Calculated properties

compound & system & functional & remark & log10 of the uptake rate on TiN(100) over that on Si3N4 (150 °C) & log10 of the uptake rate on TiN(100) over that on Si3N4 (250 °C) & log10 of the uptake rate on TiN(100) over that on Si3N4 (350 °C) \\
\hline
clean TiN(100) versus NH$_2$/NH-terminated amorphous Si$_3$N$_4$ (4.3 and 4.3 nm⁻², respectively) & initial uptake of ZrCl4 after the inhibitor butanethiol (100 Pa; a layer with a one-molecule gap in each cell wherever it stays), precursor gas at 10 Pa & transition-state theory on rev-vdW-DF2//r²SCAN+rVV10 (no better than guessing on published processes) & this method missed its lab check on sticking probabilities; first steps on ideal surfaces, not a film's selectivity; one patch of a glass that a learned potential made; the slab has a lower form; this approach missed its lab check on selectivity; uptake on Si3N4 may be too high; uptake on TiN(100) is rough & -17.0 & -14.8 & -13.2 \\